Simulation summary

When orthorhombic LaPd3Si (No. 74) is calculated with r2SCAN, the electronic density of states at the Fermi level N(E_F) is 0.50 per eV per atom.

When double perovskite Sm2CoMnO6 is calculated with r²SCAN+U, the size of the Mn NMR quadrupolar coupling C_Q is 7.70 MHz and the highest Mn NQR frequency is 2.20 MHz.

We ran r²SCAN+rVV10 on Ni3PtTe8 (C2/m) and found that its mean Bader atomic volume of nickel is 12.7 Å³, its mean Bader atomic volume of platinum is 20.6 Å³ and its mean Bader atomic volume of tellurium is 27.6 Å³.

When Pd2CuAg6 (C2/m) is calculated with r2SCAN, the interband ε_2 averaged over 800–2500 nm is 13.

When orthorhombic PtZnSi (No. 62) is calculated with r2SCAN, the formation enthalpy is -0.5 eV atom⁻¹.

We ran r²SCAN+U+rVV10 on monoclinic CsRb2MoCl8 (No. 10) and found that its μ_Mo is 1.45 μ_B.

We ran r2SCAN on rhombohedral Mg2InNbO6 (No. 146) and found that its B/G is 2.00, its longitudinal wave velocity is 7.24 km/s, its shear wave velocity is 3.97 km/s, its Debye-averaged speed of sound is 4.42 km/s, its Debye temperature is 588 K and its κ_ph,min is 1.7 W/(m·K).

We ran r²SCAN+U on trigonal YNiNpO6 (No. 163) and found that its separation of the two highest valence bands in the VBM spin channel is 0.08 eV.